Calculated properties

crystal & case & method & remark & ΔEB(O 1s, initial state) with respect to the pristine-film O average [eV] & initial-state ΔBE(O 1s) vs. the same atom without the defect [eV] \\
\hline
non-crystalline InGaZnO4 & O atom (bonded to 2 In, 1 Ga and 1 Zn; 3.89 Å from the defect) at an O vacancy (charge 0; the missing O was bonded to 1 In and 3 Zn; nearest metals In at 1.6 Å, Zn at 1.8 Å, Zn at 2.2 Å, Zn at 2.6 Å and In at 3.2 Å) & DFT (r2SCAN) & not checked against measurements; a learned potential made the glass; with the core hole its sign may differ & 0.36 & 0.15 \\